{"formula": "1T-SnS₂", "xc": "optB88-vdW", "energy relative to the P63mc structure [meV/atom]": -1.01}
{"formula": "B1-MoN", "xc": "WC", "remark": "doubtful: it includes the strain energy of another functional's geometry", "energy relative to the P63mc structure [meV/atom]": 398.0}
{"formula": "21R-SiC", "sg": "R3m, #160", "xc": "r²SCAN+rVV10", "remark": "doubtful: it includes the strain energy of another functional's geometry", "energy relative to the P63mc structure [meV/atom]": -0.71}
{"formula": "2H-GaS", "case": "relaxed from P63/mmc", "xc": "PBE+D3(BJ)", "energy relative to the P63mc structure [meV/atom]": 0.21}